Computed values

Q: What does r2SCAN+D3(BJ) give for Ti2HfS4Se2 (space group Cm)?
A: The atomic volume is 21.1 Å³ per atom.

Task: estimate the r²SCAN result for EuMg2Au2 (space group I4/mmm).
Answer: ΔHf -0.69 eV/atom